Calculated properties

compound & symmetry & theory & V/N [Å3/atom] \\
\hline
V$_{3}$TiC$_{2}$P$_{2}$ & P3m1, No. 156 & MACE-MPA-0 (machine-learned potential) & 11.3 \\